Computed values

Mn₁₂F₂₃ (#44) was studied in r2SCAN+rVV10, where its largest local moment equals 4.22 Bohr magnetons, its net magnetization equals 0.03 T and its ferromagnetic stabilization energy relative to the lowest competing magnetic order equals -23 meV per magnetic atom.
Within r2SCAN+U, Mn₃F₈ (#3) is found to have a largest local moment of 4.14 Bohr magnetons, a net magnetization of 1.06 T and a ferromagnetic stabilization energy relative to the lowest competing magnetic order of 3 meV per magnetic atom.